PBEsol predicts that GaAl2As3 (I-4m2) (remark: without LO-TO splitting) has a highest zone-center phonon frequency of 383 cm⁻¹. SevenNet-l3i5+D3(BJ) (machine-learned potential) predicts that Al₄TeSeS₂ (P3m1, trigonal) (remark: without LO-TO splitting) has a highest zone-center phonon frequency of 525 cm⁻¹. PBE gives Zn₃S₂Te (I-4m2, tetragonal) ((001) biaxial strain, ε = -3%) (remark: without LO-TO splitting) a highest zone-center phonon frequency of 306 cm⁻¹. MACE-MPA-0 (machine-learned potential) predicts that the cadmium gallium oxide CdGa₂O₄ (R3m, rhombohedral) (remark: without LO-TO splitting) has a highest zone-center phonon frequency of 663 cm⁻¹. PET-MAD-S 1.6 (machine-learned potential) predicts that RbMg₂AsS (I-4m2, tetragonal) (using the RbCd₂AsS cell parameters) (remark: without LO-TO splitting) has a highest zone-center phonon frequency of 343 cm⁻¹. SevenNet-0 (machine-learned potential) gives TiFeCoNi (P4mm) (remark: without LO-TO splitting) a highest zone-center phonon frequency of 261 cm⁻¹. PBE predicts that the rhenium oxide ReO₃ (P6₃22, hexagonal) ((0001) biaxial strain, ε = +1.5%) (remark: without LO-TO splitting) has a highest zone-center phonon frequency of 862 cm⁻¹. Measurements on unstrained Ge (diamond type, Fd-3m) find a highest zone-centre phonon of 301 cm⁻¹ (Raman scattering). Tersoff (force field) predicts that Ge-III (under uniaxial strain of +2.4% in the [110] direction) (remark: without LO-TO splitting) has a highest zone-center phonon frequency of 288 cm⁻¹.